DFT results

Compound & System & Theory & Remark & net per-cycle Ir growth at 300 °C [atoms/nm²] \\
\hline
thermal ALD recipe for Ir on Ir(111) (Ir(acac)3 dose, purge, O$_2$ dose, purge) & doses: 10 Pa for 2 s then 100 Pa for 10 s, with 5 s purges, acac: acetylacetonate & a mean-field microkinetic model on optB88-vdW//rev-vdW-DF2 (worse than guessing on published processes) & this model missed its lab check; the model has no sink for the precursor's carbon, so any that stays limits growth; self-limited growth & 0.82 \\